Simulation summary

* LuNa3Br6 (space group R3), at the lattice parameters of Na3LuCl6: r²SCAN lowest optical phonon at the zone centre (negative if imaginary) 55.87 cm⁻¹